First-principles data

an uncharged 180° domain wall in a CuInP2S6-type monolayer of CuInP2Se6, at -2% biaxial strain, started between two rows of mobile ions, two walls per 2 cells
functional: r²SCAN+rVV10
remark: not checked against measurements; the wall may be at a saddle, and functionals differ widely
DW energy E_DW (negative if the striped state is preferred): -2.30 meV/Å
maximum polar displacement between domain walls normalized to the single-domain value: 1.01